Simulation summary

crystal  system  method  remark  ICOHP(F-Sn), mean for added F bonded to 1 Sn [eV]  ICOBI bond index of the F–Sn bonds, averaged over added F with Sn coordination number 1
SnO2(110) (rutile, initially clean) following 1:2 O-to-F exchange of 7.0 O/nm²  lateral cell area of 1.29 nm²  r2SCAN+rVV10  a rebuilt layer, which a real surface needn't reach; from a provisional projection; sensitive to the slab's thickness  -6.26  0.63